First-principles data

a-SiO2 with 4.1 surface OH sites per nm², band of the antisymmetric C-H stretch of CH2 bonded to C and N (the lower in wavenumber of 2 such; one mode per cell) at the reacting site before the step (O)2Hf(NEtMe)2* + H2O → (O)2Hf(NEtMe)(OH)* + HNEtMe (earlier: Hf(NEtMe)4 binds at O-H and loses NEtMe as HNEtMe, then the grafted group loses NEtMe as HNEtMe to another O-H), simulation cell of 1.5 nm²
functional: DFT (PBEsol)
remark: not checked against measurements; one small patch, and a learned potential made the glass; rough, from few k-points
infrared intensity per cell, sum of the two in-plane polarizations: 62 km/mol